Calculated properties

According to r2SCAN, NaYRh₆B₄ (sodium yttrium rhodium boride) in P6/mmm has a volume of 12.8 Å³ per atom.

According to HSE06, TlInI₂ (thallium indium iodide) in Amm2 has a calculated band gap of 1.96 eV.